Simulation summary

When LaNiRhSnSb in P4/nmm is calculated with DFT (r2SCAN), the partial DOS of La 5d states at EF per eV and La atom is 0.86, the partial DOS of La 4f states at EF per eV and La atom is 0.11, the partial DOS of Ni 3d states at EF per eV and Ni atom is 0.70, the partial DOS of Rh 4d states at EF per eV and Rh atom is 0.74, the partial DOS of Sn 5s states at EF per eV and Sn atom is 0.040 and the partial DOS of Sn 5p states at EF per eV and Sn atom is 0.47.